DFT results

r²SCAN gives GaAl5Sb5As in Pmm2, orthorhombic a density of 4.352 g/cm³, a mean distance to the nearest neighbour of 2.603 Å, a lattice constant a of 4.308 Å, a lattice constant b of 12.94 Å, a lattice constant c of 6.080 Å and a mean distance from As to its 4 nearest neighbours of 2.515 Å.

GGA-PBEsol gives Te in Pm-3m a density of states within about 0.4 eV of the Fermi level of 0.568 states/eV per atom.